Simulation summary

Mo (Im-3m), O-P pair (interstitial O and P on Mo's site), 108-site supercell, 1.81 Å apart, sharing no host neighbours, O beside 5 Mo / r²SCAN / off-centre shift of phosphorus relative to its lattice site: 0.63 Å